formula & symmetry & method & result \\
\hline
NaSbS₂ & C2/m & r2SCAN meta-GGA & Sb 5s electron count per atom (filled states) 1.8; mean energy of the filled antimony 5s states measured from the valence band edge -8.45 eV; Sb 5p electron count per atom (filled states) 2.4; S 3p electron count per atom (filled states) 4.8; mean energy of the filled sulfur 3p states measured from the valence band edge -2.61 eV \\
ZnMg₅Y₆ & Cmmm & r2SCAN meta-GGA & Y 4d electron count per atom (filled states) 2.5; EF-referenced center of mass of the occupied Y 4d partial DOS -1.15 eV; Zn 3d electron count per atom (filled states) 9.9; EF-referenced center of mass of the occupied Zn 3d partial DOS -6.90 eV \\
SrPd2SbAs & I4/mmm & r2SCAN meta-GGA & Pd 4d electron count per atom (filled states) 9.4; EF-referenced center of mass of the occupied Pd 4d partial DOS -3.11 eV; Sb 5s electron count per atom (filled states) 1.6; EF-referenced center of mass of the occupied Sb 5s partial DOS -9.71 eV; Sb 5p electron count per atom (filled states) 3.8; EF-referenced center of mass of the occupied Sb 5p partial DOS -3.09 eV \\
In₃ZnNi₁₂ & P4/mmm & r2SCAN meta-GGA & Ni 3d electron count per atom (filled states) 8.9; EF-referenced center of mass of the occupied Ni 3d partial DOS -1.77 eV; Zn 3d electron count per atom (filled states) 10; EF-referenced center of mass of the occupied Zn 3d partial DOS -7.19 eV; In 5s electron count per atom (filled states) 1.3; EF-referenced center of mass of the occupied In 5s partial DOS -6.72 eV \\
Ag₆GeO₈S & I4₁/amd & r2SCAN meta-GGA & Ag 4d electron count per atom (filled states) 9.8; EF-referenced center of mass of the occupied Ag 4d partial DOS -2.96 eV; Ge 4s electron count per atom (filled states) 0.5; EF-referenced center of mass of the occupied Ge 4s partial DOS -8.50 eV; Ge 4p electron count per atom (filled states) 1.0; EF-referenced center of mass of the occupied Ge 4p partial DOS -5.69 eV \\
AlGaO₃ & R32 & r2SCAN meta-GGA & O 2p electron count per atom (filled states) 5.0; mean energy of the filled oxygen 2p states measured from the valence band edge -2.39 eV \\
Fe₄La₃Si₄ & I-43m & r2SCAN meta-GGA & Si 3p electron count per atom (filled states) 3.0; EF-referenced center of mass of the occupied Si 3p partial DOS -2.74 eV \\
IrRh₃Y₂P₄ & P-4m2 & r2SCAN meta-GGA & P 3p electron count per atom (filled states) 3.5; EF-referenced center of mass of the occupied P 3p partial DOS -5.13 eV \\
K2U(PO4)2 & P-3 & r2SCAN+U & P 3p electron count per atom (filled states) 1.0; mean energy of the filled phosphorus 3p states measured from the valence band edge -6.37 eV; O 2p electron count per atom (filled states) 4.9; mean energy of the filled oxygen 2p states measured from the valence band edge -4.09 eV \\
InZn₂Rh₅B₂ & P4/mbm & r2SCAN meta-GGA & Rh 4d electron count per atom (filled states) 8.4; EF-referenced center of mass of the occupied Rh 4d partial DOS -2.80 eV; Zn 3d electron count per atom (filled states) 10; EF-referenced center of mass of the occupied Zn 3d partial DOS -7.19 eV; In 5s electron count per atom (filled states) 1.1; EF-referenced center of mass of the occupied In 5s partial DOS -6.80 eV \\
Hf5CrSb2 & I4/mcm & r2SCAN meta-GGA & Hf 5d electron count per atom (filled states) 3.1; EF-referenced center of mass of the occupied Hf 5d partial DOS -1.92 eV; Cr 3d electron count per atom (filled states) 5.0; EF-referenced center of mass of the occupied Cr 3d partial DOS -1.94 eV; Sb 5s electron count per atom (filled states) 1.4; EF-referenced center of mass of the occupied Sb 5s partial DOS -10.56 eV \\
AlRuMnV & P4mm & r2SCAN meta-GGA & V 3d electron count per atom (filled states) 3.8; EF-referenced center of mass of the occupied V 3d partial DOS -2.46 eV; Mn 3d electron count per atom (filled states) 5.7; EF-referenced center of mass of the occupied Mn 3d partial DOS -3.03 eV; Ru 4d electron count per atom (filled states) 7.5; EF-referenced center of mass of the occupied Ru 4d partial DOS -3.13 eV \\
Zn₄PtPd₂ & Cmmm & r2SCAN meta-GGA & Pd 4d electron count per atom (filled states) 9.6; EF-referenced center of mass of the occupied Pd 4d partial DOS -3.45 eV; Pt 5d electron count per atom (filled states) 9.4; EF-referenced center of mass of the occupied Pt 5d partial DOS -3.34 eV; Zn 3d electron count per atom (filled states) 10; EF-referenced center of mass of the occupied Zn 3d partial DOS -7.41 eV \\
C₄H₁₂CuN₁₀O₈ & P2₁/c & r2SCAN+rVV10 & N 2p electron count per atom (filled states) 3.2; mean energy of the filled nitrogen 2p states measured from the valence band edge -6.44 eV; H 1s electron count per atom (filled states) 0.5; mean energy of the filled hydrogen 1s states measured from the valence band edge -7.83 eV \\
WSr₂O₅ & C2/c & r2SCAN meta-GGA & W 5d electron count per atom (filled states) 3.0; mean energy of the filled tungsten 5d states measured from the valence band edge -4.11 eV; O 2p electron count per atom (filled states) 5.0; mean energy of the filled oxygen 2p states measured from the valence band edge -2.07 eV \\
HgRbAsCl₆ & P312 & r2SCAN+rVV10 & As 4p electron count per atom (filled states) 2.2; Cl 3p electron count per atom (filled states) 5.5; mean energy of the filled chlorine 3p states measured from the valence band edge -1.90 eV \\
clinopyroxene CoGeO₃ & - & r2SCAN+U & O 2p electron count per atom (filled states) 5.1; mean energy of the filled oxygen 2p states measured from the valence band edge -3.84 eV \\
Pt₁₂PdMn₃ & P4/mmm & r2SCAN meta-GGA & Mn 3d electron count per atom (filled states) 5.5; EF-referenced center of mass of the occupied Mn 3d partial DOS -2.86 eV; Pd 4d electron count per atom (filled states) 9.3; EF-referenced center of mass of the occupied Pd 4d partial DOS -2.72 eV; Pt 5d electron count per atom (filled states) 9.0; EF-referenced center of mass of the occupied Pt 5d partial DOS -3.42 eV \\
IrZr₄N₂ & Cmcm & r2SCAN meta-GGA & Zr 4d electron count per atom (filled states) 2.7; EF-referenced center of mass of the occupied Zr 4d partial DOS -2.84 eV; Ir 5d electron count per atom (filled states) 7.9; EF-referenced center of mass of the occupied Ir 5d partial DOS -3.32 eV; N 2p electron count per atom (filled states) 4.1; EF-referenced center of mass of the occupied N 2p partial DOS -4.81 eV \\
A-site-ordered perovskite Mn₄Cu₃YO₁₂ & - & r2SCAN+U & Y 4d electron count per atom (filled states) 1.1; EF-referenced center of mass of the occupied Y 4d partial DOS -4.31 eV; Cu 3d electron count per atom (filled states) 9.2; EF-referenced center of mass of the occupied Cu 3d partial DOS -4.29 eV; Mn 3d electron count per atom (filled states) 4.8; EF-referenced center of mass of the occupied Mn 3d partial DOS -5.03 eV \\
Al₂Ga₂Ag₃ & C2/m & r2SCAN meta-GGA & Al 3p electron count per atom (filled states) 2.2; EF-referenced center of mass of the occupied Al 3p partial DOS -3.74 eV \\
SnMnZnO₄ & P4₁22 & r2SCAN+U & Zn 3d electron count per atom (filled states) 9.9; mean energy of the filled zinc 3d states measured from the valence band edge -4.68 eV; Mn 3d electron count per atom (filled states) 5.2; mean energy of the filled manganese 3d states measured from the valence band edge -1.99 eV; Sn 5s electron count per atom (filled states) 0.6; mean energy of the filled tin 5s states measured from the valence band edge -7.05 eV \\
YCoIn4Ga & P4/mmm & r2SCAN meta-GGA & In 5p electron count per atom (filled states) 2.0; EF-referenced center of mass of the occupied In 5p partial DOS -3.54 eV; Ga 4s electron count per atom (filled states) 1.2; EF-referenced center of mass of the occupied Ga 4s partial DOS -6.13 eV; Ga 4p electron count per atom (filled states) 2.1; EF-referenced center of mass of the occupied Ga 4p partial DOS -3.01 eV \\
Zn₃MoHf₄ & P4/mmm & r2SCAN meta-GGA & Hf 5d electron count per atom (filled states) 3.4; EF-referenced center of mass of the occupied Hf 5d partial DOS -1.82 eV; Mo 4d electron count per atom (filled states) 5.5; EF-referenced center of mass of the occupied Mo 4d partial DOS -1.61 eV; Zn 3d electron count per atom (filled states) 9.9; EF-referenced center of mass of the occupied Zn 3d partial DOS -7.24 eV \\